* polar orthorhombic (Pca21) HfO2 with Bi on 6.25% of the cation sites and compensating vacancies on 1.56% of the O sites, stress-free, one quasi-random Hf30Bi2O63 cell: HSE06 on r2SCAN+rVV10 geometries (remark: not checked against measurements) calculated band gap (counting any defect levels) 3.7 eV